Computed values

Sn2GeSe3(11-20) slab (space group P3m1), 8.2 Å slab; GGA-PBEsol; surface energy: 0.31 J/m2
BeCd2O3 (space group Cmc21), (110) surface, 15.0 Å film; r²SCAN; electron affinity: 4.85 eV
Co2NiAu6Ga6 (space group R3); PET-OMat-S (machine-learned potential); shear modulus (Hill average): 17.48 GPa; Young's modulus (Hill average): 49.62 GPa; highest zone-centre vibration of the computed cell: 220.7 cm⁻¹; energy of mixing from CoAu2Ga2 and NiAu2Ga2 in the P3m1 structure: -1.124 meV/atom; Poisson's ratio (Hill average): 0.419; longitudinal speed of sound in a polycrystal: 3.313 km/s
Hf4Zr3N8 (space group C2/m); N12; density of states within about 0.4 eV of the Fermi level: 0.208 states/eV per atom
Pb2CdSSe2 (space group I4mm); GGA-PBEsol; volume: 25.6 Å³/atom
Y2Se3(001) slab (space group Fddd), 6.0 Å slab; SG4; ionization energy: 4.88 eV
Co2Pt2NiAl(010) slab (space group C2/m), 7.4 Å slab; r²SCAN; work function: 4.84 eV
Ru3CoNi2(010) slab (space group Cm), 6.5 Å slab; GGA-PBEsol; mean distance to the nearest neighbour: 2.444 Å; distance between the film's outermost nuclei: 5.030 Å; shortest distance between two atoms: 2.388 Å
HfZrTaS6, Br substituting for S (next to 1 Hf and 2 Zr) in a sheet, 1 in 18; DFT-LDA (remark: doubtful: the cells may differ in a second way, such as a distortion that only some of them made, so their differences needn't come from the stated change); work function: 5.37 eV
Mn2CoAl (space group P4mm), Ni incorporated on the Co sublattice (NiCo), substituted fraction x = 1/8; r²SCAN; lattice constant a: 2.943 Å; lattice constant c: 5.968 Å; mean distance from the doped site to its 14 nearest neighbours: 2.692 Å; change in volume per atom: 0.261 %
Mn2Fe2Co (space group Fmmm); HSE; net magnetic moment: 2.88 μB/atom
CuIn2S2Se2 (space group C2), As incorporated on the Se sublattice (AsSe), substituted fraction x = 1/10; r²SCAN; substitution energy: 1.08 eV
VInF3(110) slab (space group C2/m), 11.1 Å slab; PBEsol+DMFT; largest lasting moment of a d shell in the paramagnet: 2.944 μB; largest instantaneous moment of a d shell: 2.997 μB
Y3Pt4Ge4 (space group C2/m), neutral vacant Ge site (VGe) (3-fold site), 33-atom cell, μi = μi(pure element); r²SCAN; formation energy: 2.18 eV
RuIrCuAl(110) slab (space group P4mm), 10.1 Å slab; r²SCAN+D3(BJ); surface energy: 2.67 J/m2
CsMnTe2 (space group P-1); r²SCAN; largest spin moment on one atom: 4.050 μB
ZrIrP (space group P-62m), (10-10) surface, 11.0 Å film; r²SCAN+SOC; density of states within about 0.2 eV of the Fermi level: 0.385 states/eV per atom
LaYGe3 (space group C2/c), Lu incorporated on the Y sublattice (LuY), substituted fraction x = 1/6; r²SCAN; density of states within about 0.4 eV of the Fermi level: 0.489 states/eV per atom
YPd2Ga (space group Pnma), (100) surface, 10.9 Å film; HSE; density of states within about 0.2 eV of the Fermi level: 0.479 states/eV per atom
Ag2PdF4(010) slab (space group P2_1/c), 13.1 Å slab; GGA-PBEsol; surface energy: 0.38 J/m2
ZrGe4SiN8 (space group R3m), neutral N vacancy (next to 3 Ge and 1 Si), 28-atom cell, from the pure elements; HSE (remark: doubtful: it includes the strain energy of another functional's geometry); formation energy: 3.41 eV
V2Ir3Al (space group P4/mmm), Ge incorporated on the Al sublattice (Ge_Al), substituted fraction x = 1/4; r²SCAN; lattice constant a: 2.792 Å; lattice constant c: 10.50 Å; mean distance from the doped site to its 12 nearest neighbours: 2.660 Å; change in volume per atom: 0.312 %
Ta3Mo2Rh(010) slab (space group Cmmm), 20.1 Å slab; r²SCAN; computed band gap: 0.00 eV
MgTiNi4 (space group F-43m), Cu substituting for Ni, 1 in 16; r²SCAN+rVV10; density of states within about 0.4 eV of the Fermi level: 0.785 states/eV per atom
V12AuSi3 (space group Pmmm), Mn incorporated on the vanadium sublattice (Mn_V) (site 4 of 5), substituted fraction x = 1/24; r²SCAN; substitution energy: 0.34 eV
Sr2Fe3O3S2 (space group Pbam), N substituting for S, 1 in 8; GGA-PBEsol; substitution energy: 2.54 eV
NiAs-type TiSe (space group P63/mmc), Y substituting for Ti, 1 in 18; r²SCAN; substitution energy: -0.64 eV
Ta3Nb4 (space group I4/mmm), W incorporated on the Ta sublattice (WTa) (site 1 of 2), substituted fraction x = 1/15; GGA-PBEsol; density of states within about 0.4 eV of the Fermi level: 1.335 states/eV per atom
Ga5BAs6 (space group P1), Si incorporated on the As sublattice (SiAs) (site 5 of 6), substituted fraction x = 1/24; HSE; computed widest gap near the Fermi level: 1.009 eV; computed gap between filled and empty levels: 0.000 eV
BiAs3Se3O4 (space group Amm2); r²SCAN+rVV10 (remark: doubtful: it includes the strain energy of another functional's geometry); formation energy: -0.54 eV/atom
LaCN2F(100) slab (space group Cmcm), 5.8 Å slab; GGA-PBEsol; computed band gap: 2.90 eV
Sr2InAu3Sn4 (space group P-4m2); r²SCAN; volume: 25.8 Å³/atom